First-principles data

With PBE with spin-orbit coupling in second variation, we obtain for L10 NiFe (P4/mmm) a m$_{orb}$ of the most magnetic atom (PBE) of 0.055 Bohr magnetons. Calculations on tetragonal PtRhCo$_{2}$ (P4/mmm) with PBE with spin-orbit coupling in second variation yield a m$_{orb}$ of the most magnetic atom (PBE) of 0.087 Bohr magnetons. With PBE with spin-orbit coupling in second variation, we obtain for tetragonal Fe$_{2}$MnTa$_{3}$ (P4/mmm) a m$_{orb}$ of the most magnetic atom (PBE) of 0.044 Bohr magnetons.